Calculated properties

ordered Cd0.2Zn0.8Se [I-4]; an optimally tuned hybrid (PBE-based); tuned share of exact exchange at short range: 34.1 %; spread of the Wannier function that it's tuned on: 3.10 Å²